r2SCAN run on VMo2Mn3 in P4/mmm, tetragonal (remark: doubtful: the cells may be in different spin or electronic states, so their differences needn't come from the stated change) finished: N(E) within ~0.4 eV of EF = 0.866 states/eV per atom
PBEsol run on GeSi2C2Sn in P1, triclinic, neutral Sn antisite on the Ge site, 24-atom supercell finished: N(E) within ~0.4 eV of EF = 0.156 states/eV per atom
r2SCAN+SOC run on Ca2Ni12P7 in P-6, S substituting for P (9-fold site), 1 in 14 (remark: doubtful: the average over energy may be far from the value at the Fermi level itself, and can even change the other way) finished: N(E) within ~0.4 eV of EF = 0.532 states/eV per atom
OFR2 run on δ-Al3Ni2 in P-3m1, Zn substituting for Ni, 1 in 12 finished: N(E) within ~0.4 eV of EF = 0.253 states/eV per atom
HSE06 run on Sr2Cu3O5 in Cmmm, C substituting for O (site 1 of 3), 10% C finished: N(E) within ~0.4 eV of EF = 0.232 states/eV per atom
AM05 run on Sn3Ge5 in P-43m, cubic, C substitutional on Sn, dopant: C, 16.7% finished: N(E) within ~0.4 eV of EF = 0.214 states/eV per atom
PBEsol run on Co4Ni3Ag in P-4m2 finished: N(E) within ~0.4 eV of EF = 1.134 states/eV per atom, near-EF spin polarization = -63.23 %, max. atomic spin moment ms = 1.720 Bohr magnetons
PBEsol run on YFe4Ni8 in C2/m, neutral Fe vacancy, 26-atom cell (remark: doubtful: it relaxed to a cell whose proportions differ from the given one's by over 8%) finished: N(E) within ~0.4 eV of EF = 1.088 states/eV per atom, near-EF spin polarization = -49.45 %, net magnetic moment of the simulation cell (spin only) = 25.22 Bohr magnetons, max. atomic spin moment ms = 2.629 Bohr magnetons
optPBE-vdW run on Sn5Ge2Si5 in Pm, monoclinic, Al substitutional on Si (site 4 of 5), dopant: Al, 20% finished: N(E) within ~0.4 eV of EF = 0.180 states/eV per atom
HSE03 run on In3NAsSb in Cm, monoclinic, neutral In vacancy defect (site 1 of 3), 36-atom supercell finished: N(E) within ~0.4 eV of EF = 0.130 states/eV per atom
HSE06 run on Sr2ZnGa4Ge3 in P-4m2, neutral Ge-on-Ga antisite (site 1 of 3), 40-atom cell finished: N(E) within ~0.4 eV of EF = 0.232 states/eV per atom
revTPSS run on CaY2Al9 in R-3m, rhombohedral, neutral Y antisite on the Ca site, 48-atom supercell finished: N(E) within ~0.4 eV of EF = 0.469 states/eV per atom
PBEsol run on Pb2ZnSnSe2Te2 in P-1, triclinic finished: N(E) within ~0.4 eV of EF = 0.202 states/eV per atom
PBEsol run on WPd2 in Immm, orthorhombic finished: N(E) within ~0.4 eV of EF = 0.544 states/eV per atom
HSE06+D3(BJ) run on AsP in P3m1, trigonal, neutral P vacancy defect, 36-atom supercell finished: N(E) within ~0.4 eV of EF = 0.167 states/eV per atom
BEEF-vdW run on Ge2MnSe4 in R-3m, rhombohedral, Re substitutional on Mn, 1/4 substitution finished: N(E) within ~0.4 eV of EF = 0.408 states/eV per atom, near-EF spin polarization = 20.24 %, net magnetic moment of the simulation cell (spin only) = 9.346 Bohr magnetons, max. atomic spin moment ms = 3.457 Bohr magnetons
r2SCAN run on TaNbW2Co12 in Pmm2, orthorhombic, neutral Co vacancy defect (site 2 of 8), 32-atom supercell finished: N(E) within ~0.4 eV of EF = 0.627 states/eV per atom, near-EF spin polarization = -19.35 %, net magnetic moment of the simulation cell (spin only) = 10.68 Bohr magnetons, max. atomic spin moment ms = 1.088 Bohr magnetons
HSE06 run on HfU3N4 in Pm-3m finished: N(E) within ~0.4 eV of EF = 0.423 states/eV per atom, near-EF spin polarization = 25.46 %, max. atomic spin moment ms = 1.057 Bohr magnetons
r2SCAN run on MnRuNiAl in F-43m finished: N(E) within ~0.4 eV of EF = 0.521 states/eV per atom, near-EF spin polarization = 74.89 %, max. atomic spin moment ms = 3.485 Bohr magnetons
PBEsol run on V4AlSe8 in F-43m, cubic finished: N(E) within ~0.4 eV of EF = 0.445 states/eV per atom, near-EF spin polarization = -1.75 %, max. atomic spin moment ms = 1.194 Bohr magnetons
PBEsol run on RhCo8S8 in I4/mmm, Fe substituting for Co, 1 in 16 finished: N(E) within ~0.4 eV of EF = 0.477 states/eV per atom
rVV10 run on ZrTi2SnS8 in P2/m, monoclinic finished: N(E) within ~0.4 eV of EF = 0.164 states/eV per atom
GAM run on ZrTi2N in Cmmm, orthorhombic, Hf substitutional on Ti, 1/18 substitution finished: N(E) within ~0.4 eV of EF = 0.591 states/eV per atom
PBEsol run on A15 V3Al, As substitutional on Al, dopant: As, 12.5% finished: N(E) within ~0.4 eV of EF = 1.413 states/eV per atom, net magnetic moment of the simulation cell (spin only) = 0.000 Bohr magnetons, max. atomic spin moment ms = 0.000 Bohr magnetons